HSE06@PBE run on monoclinic AlInN2 in No. 8 finished: computed E_g (direct) = 2.262 eV; vs experimental value: Al0.5In0.5N (alloy, wurtzite, P63mc): optical gap = 2.56 eV (film, sputtered on sapphire, degenerate n-type 10^20-10^21 cm-3, Burstein-Moss shifted)
DFT-PBE run on orthorhombic In2TeS in No. 46, shear strain of +4.5% between the [100] and [010] directions (remark: doubtful: the gap is so narrow that the bands may be crossed or inverted) finished: computed E_g (direct) = 0.066 eV